Computed values

At the r²SCAN level, the (11-20) surface of CaMn2P2 (P-3m1) (7.5 Å film) (remark: doubtful: it includes the strain energy of another functional's geometry) shows a surface energy per unit area of 1.1 J/m².
According to PW91, the zinc blende InP (110) surface (F-43m, No. 216) (8.3 Å thick layer) (remark: doubtful: it includes the strain energy of another functional's geometry) has a surface energy per unit area of 0.6 J/m². In the lab, it shows a surface energy of 0.86 J/m² (single crystal, (110) face, indentation bend fracture).
At the r²SCAN level, the ZrNbN2 (11-20) surface (P-6m2, No. 187) (4.6 Å thick layer) shows a work function φ of 3.8 eV.
According to PET-OMat-S+D3(BJ) (machine-learned potential), AsSbSe2Te (R3m, No. 160) has a mean atomic volume of 26 Å3/atom.
At the PBE level, TaNb5CN2 (Cm) shows a mean atomic volume of 14 Å3/atom.
At the r²SCAN level, the Hf2CN (10-10) surface (P-3m1, No. 164) (8.2 Å thick layer) (remark: doubtful: it includes the strain energy of another functional's geometry) shows a surface energy per unit area of 2.7 J/m².
At the r²SCAN level, Ta substituting for Zr in ZrVN2 (P-3m1) (under -4.5% of biaxial strain in the (0001) plane (on the ordered crystal's own axes), 1 in 9) shows a substitution energy E_sub of 0.2 eV.
At the MACE-MPA-0 (machine-learned potential) level, Hf2Ta2VC5 (R3m, No. 160) shows a Voigt–Reuss–Hill shear modulus of 211.9 GPa, a Young's modulus (Voigt–Reuss–Hill average) of 520.4 GPa, an elastic stiffness coefficient c11 of 591.8 GPa, an elastic stiffness coefficient c12 of 169.2 GPa, an elastic stiffness coefficient c13 of 193.8 GPa and an elastic stiffness coefficient c33 of 573.1 GPa.
According to r²SCAN, Al_Zn in L12 NbZn3 (1 in every 24 substituted) has a N(E) within ~0.4 eV of EF of 0.308 states/eV per atom.
According to r²SCAN, TiMo7N8 (P3m1, No. 156) has a lattice constant a of 5.742 angstrom and a unit cell dimension c of 5.598 angstrom.
According to LDA, PtSeTe (P3m1, No. 156) has a N(E) within ~0.4 eV of EF of 0.330 states/eV per atom.
At the PBEsol level, neutral N_i in RhTe (P63/mmc, No. 194) (Rh-rich case, periodic cell with 32 atoms) (remark: doubtful) shows a ΔEf of 2.7 eV.
According to HSE06@PBE, the wurtzite Si0.5Ge0.5 (11-20) surface (P63mc, No. 186) (5.9 Å thick hydrogen-passivated film) has an electron affinity of 2.6 eV.
According to PBE, the ordered Hf0.5Ti0.5O2 (001) surface (P21, No. 4) (15.1 Å thick layer) has a valence band maximum below the vacuum level of 4.4 eV.
According to r²SCAN, W_Hf in rock salt HfC (1 in every 16 substituted) has a N(E) within ~0.4 eV of EF of 0.162 states/eV per atom.
According to PBEsol, Nb4AlC3 MAX phase has a N(E) within ~0.4 eV of EF of 0.293 states/eV per atom.